DFT results

Task: estimate the AM05 result for Pd substituting for Mg in MgMoN2 (P63/mmc) (1 in 8).
Answer: theoretical maximum gap around the Fermi energy 0.706 eV and theoretical E_LUMO − E_HOMO 0.000 eV

Task: estimate the DFT-r2SCAN result for a (101)-oriented Mo2WTa3 surface (#123) (6.1 Å thick layer).
Answer: density of electronic states g(E) within roughly 0.2 eV on either side of the Fermi level 0.781 states/eV per atom

Q: What does MS0 give for NiIrSr2 (#160)?
A: The density of electronic states g(E) within roughly 0.4 eV on either side of the Fermi level is 1.169 states/eV per atom.

Task: estimate the DFT-r2SCAN result for a Nb atom occupying a Ta lattice site (Nb_Ta) (site 3 of 3) in Al2Ta5ZrC4 (#164) (site fraction 1/20).
Answer: unit cell dimension a 3.126 Å, lattice parameter c 19.23 Å, mean distance between the dopant and its 6 nearest neighbours 2.237 Å and ΔV/V (per-atom volumes) 0.081 %